When a surface Mo atom (bonded to O and 10 Mo, and to O of the adsorbate; 1.2 Å below the adsorbate-free surface's top heavy atom; one of 2 alike) beside reacted N2O (split into N2 (on Mo) and O (on Mo)) on Mo(110)-(2×1) with 0.5 ML of O in threefold hollow sites (surface concentration Γ = 0.89 nm⁻²) is calculated with r2SCAN on r2SCAN+rVV10 geometries (remark: other products may be lower), the Bader atomic charge q(Mo) in the electronic ground state is 0.72 e and the Bader charge of Mo with the core hole (hole charge included) is 0.26 e.
We ran r2SCAN+rVV10 on BuSH adsorbed on Ru(0001), with a quarter layer of O in hcp hollows (2×2) (intact molecule, surface coverage 0.99 nm^-2) and found that its shortest adsorbate–surface S–Ru distance is 2.40 Å, its shortest H-bond distance r(H···O), adsorbate S-H donor is 2.27 Å, its largest S-C bond length change upon adsorption is 0.022 Å, its largest C-H bond length change upon adsorption is 0.014 Å and its largest S-H bond length change upon adsorption is 0.010 Å.
We ran DFT-r2SCAN on an O_i center in IrAl (Pm-3m, #221) (most stable position, O coordination: 2 Al + 2 Ir) (remark: the real crystal is probably full of vacancies, unlike this ideal one; rough, from a coarse k-mesh) and found that its V_rel is 11.9 Å3.
We ran HSE06 (partly with r2SCAN force constants) + T-matrix and Boltzmann transport on an As_Si center in Si (q = +1, without phonon-carrier scattering) (remark: the same calculation in r2SCAN missed its lab check on dopants that give free carriers) and found that its phonon thermal conductivity at 300 K and a defect density of 1 × 10¹⁷ cm⁻³ is 174 W/m-K, its lattice thermal conductivity at 300 K for a defect concentration of 1 × 10¹⁸ cm⁻³ is 172 W/m-K, its κL at 300 K with 1 × 10¹⁹ defects/cm³ is 158 W/m-K, its phononic thermal conductivity at 300 K with 1 × 10²⁰ defects per cubic centimeter is 107 W/m-K and its κph (T = 300 K, n_def = 1 × 10²¹ cm⁻³) is 45.0 W/m-K.
We ran HSE06 on r2SCAN geometries on a Zn atom (bonded to 5 O; 3.24 Å from the defect) at interstitial H (charge -1; as a hydroxyl; nearest metals Ga at 2.4 Å, Ga at 2.5 Å, Ga at 2.7 Å, In at 2.8 Å and Ga at 2.9 Å) in am-InGaZnO4 (remark: such values missed their lab check; a learned potential made the glass; it may ionize in a larger cell; metals trap two of the electrons, and in HSE06 such forms are almost never as stable as charge +1) and found that its ⁶⁷Zn NMR quadrupolar coupling parameter C_Q is 10.7 MHz.
We ran r2SCAN-D4/SMD//B3LYP-D4 on the SiH2(OH)-Ge(GeH3)3 + HO2⁻ reaction in aqueous solution (Si–Ge bond oxidation, SiGe cluster model) (microsolvated by 3 additional H2O, c(etchant) = 1 mol/L, oxidation in multiple steps) (remark: this method missed its lab check; the change with temperature is unreliable; ωB97M-V's barriers for Ge and SiGe are far above those from measured etch rates) and found that its log₁₀(k_TST/s⁻¹) per bond (80 °C, [etchant] = 1 M) is 8.0.
When SiMe3(NHSiMe3) adsorbed on dried amorphous SiO2, with strained, exposed Si and 1.4 free OH per nm² (intact molecule, surface coverage 0.69 nm^-2) is calculated with r2SCAN+rVV10 (remark: one small patch, and a learned potential made the glass; the surface is metastable, as it has a lower form), the sum of the net atomic Bader charges over the adsorbate is 0.09 e and the adsorption-induced change in vacuum level, ΔE_vac is -1.13 eV.
We ran DFT-r2SCAN on an In atom (bonded to 5 O and 1 H; to 5 O without the defect; 2.17 Å from the defect) at interstitial H (charge -1; as H on metal; nearest metals In at 2.1 Å, In at 2.2 Å, In at 2.2 Å, In at 2.9 Å and Zn at 2.9 Å) in amorphous 5:1:6 indium-gallium-zinc oxide (remark: such values missed their lab check, which had only other elements; a learned potential made the glass; usually not the lowest form at this charge) and found that its nuclear quadrupole interaction constant C_Q(¹¹⁵In) is -100 MHz and its EFG tensor asymmetry is 0.46.
We ran DFT-r2SCAN on an O atom (bonded to 1 In and 2 Ga at 1.82 to 2.15 Å) in amorphous 1:3:2 indium-gallium-zinc oxide (no defects, quench #7) (remark: such values missed their lab check; a learned potential made the glass) and found that its NQCC C_Q for ¹⁷O is 5.65 MHz and its EFG tensor asymmetry is 0.32.
When the reaction EtOH → OEt* + H* (by O-H scission; EtOH = ethanol) on a-Al2O3 (7.2 OH/nm²) (1.11 nm² periodic slab model) is calculated with rev-vdW-DF2//r2SCAN+rVV10 (remark: not checked against measurements; one patch of a glass that a learned potential made; the product is barely a minimum; the slab has a lower form), the adsorbed-product state energy with respect to the isolated reactants is -0.52 eV.
We ran r2SCAN+rVV10 on a full inhibitor layer of 1-octanethiol (bound by OctSH → C8H17S* + ½ H2) on bare tungsten(110) (in-plane cell area 1.48 nm², areal density of 6.1 molecules/nm²) and found that its maximum pinhole diameter after loss of the most weakly bound molecule is 2.8 Å, its covered area fraction (van der Waals spheres) is 0.99, its maximum opening diameter is 0.2 Å and its average height of each molecule's highest atom above the surface is 13.2 Å.
When a free-standing (-101) film of 10 cation layers cut from monoclinic (P21/c) HfO2 (bare) is calculated with r2SCAN+rVV10 (remark: not checked against measurements), the d_1,2 (cation layers numbered from the surface, mean of both surfaces) is 1.788 Å, the d_2,3 (cation layers numbered from the surface, mean of both surfaces) is 1.952 Å, the d_3,4 (cation layers numbered from the surface, mean of both surfaces) is 1.986 Å, the d_4,5 (cation layers numbered from the surface, mean of both surfaces) is 1.957 Å and the d_5,6 (cation layers numbered from the surface, mean of both surfaces) is 1.964 Å.
When perovskite SrZrO3 (stress-free, space group Pnma) is calculated with r2SCAN+rVV10 (remark: not checked against measurements), the average Sr bond length is 2.671 Å, the minimum first-shell bond length R_min of Sr is 2.510 Å, the Sr effective coordination number is 7.8, the maximum strontium offset with respect to its site in the ideal structure is 0.18 Å, the average Zr bond length is 2.097 Å and the minimum first-shell bond length R_min of Zr is 2.096 Å.
When interstitial H in HfZrO4 (Pc) (polar orthorhombic phase, Hf and Zr in alternate (001) planes, charge 0, spin 1/2, about C1 symmetry, nucleus: Zr with 7 O at 2.05 to 2.25 Å, 3.53 Å from the atom with the most spin) is calculated with DFT-HSE06 (remark: hardly checked against measurements for such a metal; this charge is never the stable one; much of the isotropic part may be the PAW potential's error; the isotropic part is numerically unsure by about 3 MHz; the orbital term is left out, and may be large; the isotropic part lacks core polarization), the ⁹¹Zr principal hyperfine coupling constant of smallest magnitude is -10.4 MHz, the intermediate-magnitude principal value of the ⁹¹Zr hyperfine tensor is -12.5 MHz and the ⁹¹Zr principal hyperfine coupling constant of largest magnitude is -14.3 MHz.
When an O atom (bonded to 3 In at 2.05 to 2.17 Å) in amorphous In-Zn oxide (In:Zn = 5:1) (defect-free, quenched sample 1) is calculated with HSE06 on r2SCAN geometries (remark: such values missed their lab check; a learned potential made the glass), the NQCC C_Q for ¹⁷O is -4.87 MHz.
We ran scalar-relativistic r2SCAN on an isolated neutral H–Bi atom pair (spin-polarized (unrestricted), lowest state found) and found that its ⟨S²⟩ at 0.3 Å is 2.01, its ⟨S²⟩ at 0.35 Å is 2.01, its ⟨S²⟩ at 0.4 Å is 2.01, its ⟨S²⟩ at 0.45 Å is 2.01, its ⟨S²⟩ at 0.5 Å is 2.01 and its ⟨S²⟩ at 0.6 Å is 2.01.
When the gas-phase dissociation BCl(OiPr)⁻ (in loosely held pieces) → B(OiPr) + Cl⁻ is calculated with ωB97M-V//ωB97X-D3(BJ) (remark: not checked against measurements), the fragmentation energy at 0 K is 0.77 eV.
When the gas-phase dissociative electron attachment e⁻ + ZrCl(OMe) → ZrCl⁻ + OCH3 is calculated with PBE0-D3(BJ)//ωB97X-D3(BJ) (remark: not checked against measurements; a ground state's spin is unsure), the thermodynamic threshold (T = 0 K) is 4.07 eV.
When rutile TiO2 with 1 Si for Ti in 8 formula units ((110) film clamped to the lattice of IrO2, space group Cm, the ideal rutile cell's axes a ≤ b) is calculated with DFT (LDA) (remark: the same calculation in r2SCAN+rVV10 missed its lab check; for one orientation of the dopants; the cell is polar, so this may be a frozen ferroelectric's response; r2SCAN+rVV10 missed a lab check of how strain shifts anatase's soft mode; undoped rutile TiO2 comes out much too soft), the wavenumber of the soft transverse optical phonon polarised along a is 122 cm-1, the soft-mode frequency (E ∥ b) is 122 cm-1, the c-axis soft-mode frequency is 202 cm-1, the soft-mode fraction of the ionic dielectric tensor component ε_ion,aa is 0.11, the soft-mode fraction of the ionic dielectric constant along b is 0.11 and the proportion of the ionic dielectric response along c arising from the soft phonon is 0.11.
When the reaction Al(CH3CH(CH2)CH3)* → Al* + CH3CH(CH2)CH3* on Al/Co-terminated CoAl(110) is calculated with harmonic transition-state theory on r2SCAN+rVV10//rev-vdW-DF2 (remark: the same calculation in rev-vdW-DF2 missed its lab check on barriers; the slab's lower magnetic state isn't used), the log₁₀ of the forward rate constant kf (s⁻¹) at 200 °C is -1.7, the log₁₀ of the forward rate constant kf (s⁻¹) at 300 °C is 0.6, the log₁₀ of the forward rate constant kf (s⁻¹) at 400 °C is 2.3 and the log10(k_rev/s⁻¹) at 300 °C, per site at unit coverages is 4.9.
When F_i–O_i in 4H-SiC (4H polytype, charge +1, on the C site with 4 Si at 1.88 to 1.90 Å, atom: O with 1 C at 1.40 Å and 2 Si at 1.74 to 1.86 Å, part of the defect) is calculated with PBEsol ΔSCF on r2SCAN geometries (remark: such values missed their lab check), the O 1s core-level shift with respect to O_C in the +2 charge state is 0.08 eV.
When Heusler Pd2ZrAl is calculated with LAK (remark: not checked against measurements; the lattice has imaginary phonons at 295 K in one or more functionals), the ρλ at constant λ is 11.7 ×10⁻¹⁶ Ω m².
When the reaction [C2H6N]* + RuCp2 → C5H5* + [C2H6N]Ru(C5H5) (RuCp2 = bis(cyclopentadienyl)ruthenium) at a full inhibitor layer of bis(dimethylamino)dimethylsilane (bound by SiMe2(NMe2)2 → SiC4H12N* + C2H6N*; 1.1 per nm²) on clean TiN(100) (1.78 nm² periodic slab model) is calculated with rev-vdW-DF2//r2SCAN+rVV10 (remark: not checked against measurements; a structure isn't fully relaxed; from a constrained structure, not a true saddle), the TS energy relative to separated reactants is 3.11 eV.
When the loss of one H atom from adsorbed Ir(CH2CHCHCH2) to the Ir(211) surface, leaving Ir(CH2CHCCH2)* and H* is calculated with harmonic transition-state theory on RPBE//rev-vdW-DF2, the log₁₀ of the forward rate constant kf (s⁻¹) at 200 °C is 4.0, the log₁₀ of the forward rate constant kf (s⁻¹) at 300 °C is 5.5, the log₁₀ of the forward rate constant kf (s⁻¹) at 400 °C is 6.6 and the log10(k_rev/s⁻¹) at 300 °C, per site at unit coverages is 7.3.
We ran PBEsol (partly with r2SCAN force constants) + T-matrix and Boltzmann transport on a Mg_Si center in zinc blende Ge0.5Si0.5 (single-mode RTA at T = 300 K, ordered approximant, net defect charge -2 e, 1×10²⁶ defects/m³, e-ph scattering omitted) (remark: the same calculation in r2SCAN missed its lab check on dopants that give free carriers; the change in the bonds probably reaches beyond the atoms calculated; the real, disordered material conducts heat much less well) and found that its frequency below which phonons contribute 50% of κL is 1.2 THz and its cutoff phonon mean free path for 50% accumulation of κ_lat is 810 nm.
When Pt2Ga (Pmma, #51) (crystal structure from r²SCAN, cell edges b, c, a in order of increasing length) is calculated with HSE06 + Boltzmann transport with a constant mean free path (remark: not checked against measurements), the transverse ordinary magnetoresistance Δρ/ρ0 (three-axis mean, B × mean free path = 100 T·nm) is 2.7 %, the transverse ordinary magnetoresistance Δρ/ρ0 (three-axis mean, B × mean free path = 1000 T·nm) is 78 %, the orbital contribution to the longitudinal magnetoresistance at Bλ = 100 T nm, averaged over x, y and z is 0.83 % and the orbital contribution to the longitudinal magnetoresistance at Bλ = 1000 T nm, averaged over x, y and z is 9.7 %.
When As_N at the (10-10) IDB* inversion domain boundary in AlN (P63mc, #186) (defect charge of 0) is calculated with HSE06 on r2SCAN geometries (remark: not checked against measurements), the segregation energy at the site closest to the fault plane (negative = bound) is 0.131 eV and the segregation energy at the lowest-energy site near the fault (negative = bound) is -0.037 eV.
We ran DFT-PBEsol on anatase TiO2 with 1 Er for Ti and 1 Ta for Ti in 8 formula units (lowest arrangement found, stress-free, space group P1, the ideal anatase cell's axes a ≤ b, single domain at 0 K and fixed strain) (remark: the same calculation in r2SCAN+rVV10 missed its lab check; the cell is polar, so this may be a frozen ferroelectric's response) and found that its static relative permittivity εr (lowest principal value) is 22.5, its principal static dielectric constant ε2 (ε1 ≤ ε2 ≤ ε3) is 60.6 and its highest principal value of the static permittivity tensor is 66.6.
We ran detailed balance with unit sticking on RPBE//rev-vdW-DF2 on SiO* on Al-terminated RuAl(100) (remark: the same calculation in rev-vdW-DF2 missed its lab check on binding energies) and found that its base-10 logarithm of the desorption rate constant in s⁻¹ at 200 °C is -4.9, its base-10 logarithm of the desorption rate constant in s⁻¹ at 300 °C is -1.1 and its base-10 logarithm of the desorption rate constant in s⁻¹ at 400 °C is 1.5.
When the gas-phase EI fragmentation GeF3(OH) + e⁻ → [GeF2(OH)]⁺ + F + 2e⁻ is calculated with CCSD(T)//ωB97X-D3(BJ) (remark: not checked against measurements), the thermodynamic threshold (T = 0 K) is 14.63 eV.
When a Si dangling bond (backed by two Si and one O) with P in place of the Si near the interface of HfO2 on Si(001) (in the silicon, 0.5 Å away from interface 1 with HfO2, top (001) face) is calculated with HISS (remark: one site in one model; a metastable level in HSE06; the same calculation in HSE06 missed its lab check), the E(-1/-2) − EV, with EV of Si is 1.08 eV.
When the process CHFI2(g) + e⁻ → CHI2(g) + F⁺(g) + 2e⁻ is calculated with CCSD(T)//ωB97X-D3(BJ), the thermodynamic threshold (T = 0 K) is 21.71 eV.